Computed values

A15 tungsten (+2% uniaxial strain along [111]) was studied in SevenNet-l3i5 (machine-learned potential), where its E_strain equals 3.795 meV per atom and its axial stress under uniaxial loading (tensile positive) equals 3.732 GPa.
Mg4CuGa (I422) (+0.8% biaxial strain in the (110) plane) was studied in PET-OMAD-S (machine-learned potential), where its E_strain equals 0.572 meV per atom and its mean in-plane normal stress in the tension-positive convention equals 0.661 GPa.
CuC2N3 (Cmcm) (+2% uniaxial strain along [001]) was studied in rev-vdW-DF2, where its E_strain equals 1.290 meV per atom and its axial stress under uniaxial loading (tensile positive) equals 1.899 GPa.
MgHgS2 (Cm) (-2% biaxial strain in the (001) plane) was studied in GGA-PBEsol, where its E_strain equals 3.858 meV per atom and its mean in-plane normal stress in the tension-positive convention equals -1.265 GPa.
Within GFN1-xTB (tight binding), Al5As4Sb (Imm2) (+3.6% biaxial strain in the (001) plane, other dimensions held) is found to have an E_strain of 23.56 meV per atom and a mean in-plane normal stress in the tension-positive convention of 4.263 GPa.
Cu4Al (P213) (+3% biaxial strain in the (001) plane) was studied in r2SCAN meta-GGA (remark: doubtful), where its E_strain equals 10.36 meV per atom.
La2AsN (P4/mmm) (+2.4% uniaxial strain along [110]) was studied in SevenNet-0 (machine-learned potential), where its E_strain equals 5.494 meV per atom and its axial stress under uniaxial loading (tensile positive) equals 2.890 GPa.
Pb4SnS3Se2 (I4/mmm) (+1% uniaxial strain along [110]) was studied in PET-MAD-S 1.6 (machine-learned potential), where its E_strain equals 0.906 meV per atom and its axial stress under uniaxial loading (tensile positive) equals 1.074 GPa.
Fe13Ge3 (Pm-3m) (+1.5% uniaxial strain along [111]) was studied in PET-OMat-S (machine-learned potential), where its E_strain equals 2.048 meV per atom and its axial stress under uniaxial loading (tensile positive) equals 3.601 GPa.
NiAs-type barium oxide (P63/mmc) (-2.4% biaxial strain in the (11-20) plane) was studied in CHGNet 0.3.0+D3(BJ) (machine-learned potential), where its E_strain equals 7.701 meV per atom and its mean in-plane normal stress in the tension-positive convention equals -2.422 GPa.
Within GGA-PBEsol, BaCaAg2As2 (P-3m1) (+0.75% uniaxial strain along [11-20]) is found to have an E_strain of 0.377 meV per atom and an axial stress under uniaxial loading (tensile positive) of 0.748 GPa.
O1-nickel dioxide (+3.38% shear strain between [11-20] and [1-100]) was studied in r2SCAN+rVV10, where its E_strain equals 5.116 meV per atom and its τ_shear equals 5.064 GPa.
RhSn2 (I4/mcm) (+2% biaxial strain in the (001) plane, other dimensions held) was studied in MACE-MPA-0 (machine-learned potential), where its E_strain equals 13.00 meV per atom and its mean in-plane normal stress in the tension-positive convention equals 4.862 GPa.
Fe2TeSeS2 (Pm) (+3% biaxial strain in the (100) plane) was studied in MACE-MPA-0 (machine-learned potential), where its E_strain equals 14.54 meV per atom and its mean in-plane normal stress in the tension-positive convention equals 4.584 GPa.
TiNb11 (Cmmm) (-3% uniaxial strain along [100], other dimensions held) was studied in GGA-PBEsol (remark: doubtful: the k-mesh, or the interpolation on it, may be too coarse), where its E_strain equals 10.90 meV per atom and its axial stress under uniaxial loading (tensile positive) equals -6.456 GPa.
Within GGA-PBEsol, Bi2TeO6 (Cmce) (-3% biaxial strain in the (100) plane) is found to have an E_strain of 18.47 meV per atom and a mean in-plane normal stress in the tension-positive convention of -7.218 GPa.